Computed values

HSE06-D3(BJ)//r2SCAN+rVV10 predicts that the ligand transfer F* + CCl4 → Cl* + CFCl3, which hands Cl to a top Al atom (originally bonded to 6 F) on α-AlF3(01-12), six-coordinated site (1.92 nm² surface cell) (remark: r2SCAN+rVV10 missed its lab check on barriers; a higher saddle may lie on the way; the barrier may be largely the molecule's release from another site; the saddle may be that of another motion) has a reverse barrier (from the adsorbed products) of 0.78 eV.

RPBE gives an O3≡Si• dangling bond near the SiO2/Si0.5Ge0.5(001) interface, with the Si0.5Ge0.5 pseudomorphically strained to Si (3.6 Å into the amorphous SiO2 from interface 2, total charge 0, reaction: Si-H + NH3 → Si-NH2 + H2) (remark: one path at one site in one model; the products have a lower arrangement; not checked against measurements) a reverse barrier of 1.51 eV.